Calculated properties

r2SCAN on r2SCAN+rVV10 geometries run on a free-standing (0001) film of 6 cation layers cut from wurtzite (P63mc) ZnO, 2×2 cell, with 4 × (OH⁻ added on the positive face and H⁺ added on the negative face) per 36 Å² cell (remark: not checked against measurements; unsure, as the film's gap is nearly or fully closed in r2SCAN+rVV10; without spin, though a triplet is lower in r2SCAN+rVV10; includes the effect of the field from its faces' net charge; the bare film is only metastable) finished: energy change from the bare film (per pair of charges put on the faces, taking up H2O, negative if favorable) = -0.767 eV
HSE06 on r2SCAN+rVV10 geometries run on a free-standing (100) film of 6 cation layers cut from antipolar orthorhombic (Pbca) Hf0.5Zr0.5O2, indexed on a 10.0 × 5.2 × 5.1 Å cell, Hf and Zr in alternate planes, with 1 NH3 taken up on each face per 27 Å² cell (remark: not checked against measurements; the bare film is only metastable) finished: energy change from the bare film (per NH3 taken up, negative if favorable) = -1.353 eV
HSE06 on r2SCAN+rVV10 geometries run on a free-standing (011) film of 8 cation layers cut from polar orthorhombic (Pca21) ZrO2, polar axis c, with 1 × (NH2⁻ added on the positive face and H⁺ added on the negative face) per 38 Å² cell (remark: not checked against measurements; the bare film is only metastable) finished: energy change from the bare film (per pair of charges put on the faces, taking up NH3, negative if favorable) = -1.773 eV
one-shot HSE06 on r2SCAN+rVV10 orbitals and geometries run on slab model of the orthorhombic Pca21 HfO₂ (011) surface (free-standing, 8 cation layers), polar axis along c, 1 NH₃ adsorbed on each surface per 37 Å² cell (remark: not checked against measurements; includes the effect of the field from its faces' net charge; the bare film is only metastable; it may have no barrier to the lower form; only metastable) finished: energy change from the bare film (per NH3 taken up, negative if favorable) = -1.246 eV
PBEsol on r2SCAN+rVV10 geometries run on (0001) slab in vacuum with 6 cation layers cleaved from bulk wurtzite AlN (space group P6_3mc), 2×2 cell, with 1 × (Cl⁻ added on the positive face and H⁺ added on the negative face) per 33 Å² cell, faces named by its polarization as cut (remark: not checked against measurements; the film left that phase as it relaxed, and what it became depends on the search; the bare film is only metastable) finished: energy change from the bare film (per pair of charges put on the faces, taking up HCl, negative if favorable) = -8.314 eV